DFT results

low-density a-InGaZnO4 (ρ = 5.24 g/cm³), O atom (bonded to 3 In and 1 Zn; 3.74 Å from the defect) at interstitial H (charge -1; as a hydroxyl; nearest metals Zn at 2.7 Å, In at 2.8 Å, Ga at 2.8 Å, In at 3.0 Å and Zn at 3.1 Å) | r2SCAN (remark: not checked against measurements; a learned potential made the glass; metals trap two of the electrons, and in HSE06 such forms are almost never as stable as charge +1; includes a lasting rearrangement of the glass; without the cell's charged background, about 0.2 eV higher per unit of positive charge; with the core hole its sign may differ) | initial-state O 1s core-level shift (CLS) from the mean O binding energy in the defect-free film: -0.06 eV | O 1s binding energy shift in the initial-state approximation, relative to the same atom without the defect: -0.05 eV